DFT results

formula & space group & method & compression modulus [GPa] \\
\hline
In₆P₃SbAs₂ & P31m & GFN1-xTB (tight binding) & 59 \\